Computed values

Q: What does DFT (r2SCAN) give for Mn-site Cr in tetragonal MnMoNbTa in P4mm (site fraction 1/8)?
A: The a is 3.142 Å, the c is 6.285 Å, the average distance from the dopant site to its 8 nearest neighbors is 2.696 Å and the relative change in volume per atom is 0.187 %.

Task: estimate the DFT (PBEsol) result for Cu substituting for Ca in Ca6MoO8 in I4/mmm (1 in 12).
Answer: a 6.664 Å, c 9.238 Å, average distance from the dopant site to its 6 nearest neighbors 2.373 Å and relative change in volume per atom -1.196 %

Task: estimate the hybrid DFT (HSE06) result for tetragonal ordered Hf₀.₅Zr₀.₅SiO₄ in I4̄m2.
Answer: a 6.588 Å, c 5.959 Å, density ρ 5.829 g cm⁻³, average nearest-neighbor distance 1.705 Å and avg. distance from Hf to its 8 NNs 2.183 Å

Task: estimate the DFT (r2SCAN) result for tetragonal Pt₂YBa in P4/mmm.
Answer: a 3.603 Å, c 7.515 Å, density ρ 10.49 g cm⁻³, average nearest-neighbor distance 3.070 Å and minimum interatomic distance 2.960 Å

Task: estimate the DFT (r2SCAN) result for Ca-site Pt in orthorhombic Ti₂CaO₄ in Cmcm (site fraction 1/6).
Answer: a 3.050 Å, unit-cell edge length b 9.732 Å, c 10.17 Å, average distance from the dopant site to its 6 nearest neighbors 2.450 Å and relative change in volume per atom 0.993 %

Task: estimate the DFT (r2SCAN) result for Ru-site Cu in rhombohedral Ga₄Ir₂RuSr in R3̄m (site fraction 1/4).
Answer: a 4.219 Å, c 27.52 Å, average distance from the dopant site to its 8 nearest neighbors 2.588 Å and relative change in volume per atom 0.020 %

Q: What does DFT (r2SCAN) give for K-site Ca in rhombohedral K₂H₆SnO₆ in R3̄ (site fraction 1/8)?
A: The a is 6.590 Å, the c is 12.54 Å, the average distance from the dopant site to its 12 nearest neighbors is 2.637 Å and the relative change in volume per atom is 0.539 %.

Q: What does DFT (r2SCAN) give for Pt substituting for Cu in ScCuGa2 in Cmcm (1 in 8)?
A: The a is 4.123 Å, the unit-cell edge length b is 9.696 Å, the c is 6.393 Å, the average distance from the dopant site to its 9 nearest neighbors is 2.680 Å and the relative change in volume per atom is 0.714 %.

Task: estimate the hybrid DFT (HSE06) result for S substituting for Cl (site 4 of 4) in KMo2O2Cl7 in C2/c (1 in 14).
Answer: a 11.28 Å, unit-cell edge length b 11.90 Å, c 10.82 Å, average distance from the dopant site to its nearest neighbor 2.101 Å and relative change in volume per atom 0.673 %

Task: estimate the DFT (PBEsol) result for Sb substituting for Ge in GeSi7 in R-3m (under +0.8% of biaxial strain in the (0001) plane ({111} on the underlying cubic axes), 1 in 4).
Answer: a 4.953 Å, c 25.22 Å, average distance from the dopant site to its 6 nearest neighbors 2.708 Å and relative change in volume per atom 1.699 %

Task: estimate the r2SCAN+rVV10 result for Cl-site Te (site 1 of 3) in monoclinic tungsten(IV) chloride (WCl₄) in C2/m (site fraction 1/24).
Answer: a 11.88 Å, unit-cell edge length b 6.519 Å, c 8.090 Å, average distance from the dopant site to its 2 nearest neighbors 2.591 Å and relative change in volume per atom 2.886 %

Q: What does DFT (r2SCAN) give for rhombohedral ordered Sr₀.₅Ca₀.₅F in R3̄m?
A: The a is 4.140 Å and the c is 18.62 Å.